First-principles data

crystal; symmetry; functional; remark; result
Sr₄SiGe₃F₄; Pm, monoclinic; TASK; -; hole mass (harmonic mean over directions) 1.456 m_e
ZrTiSiGe; Pm, monoclinic; DFT-LDA; doubtful: it includes the strain energy of another functional's geometry; formation energy -0.80 eV per atom